Simulation summary

Q: What does ωB97X-D3(BJ) give for gaseous TaCl4(NiPr2)⁺ (doublet, cation of: tetrachloro(diisopropylamido)tantalum) (remark: the ion is at best metastable)?
A: The maximum Cl–Ta–N valence angle is 128 deg.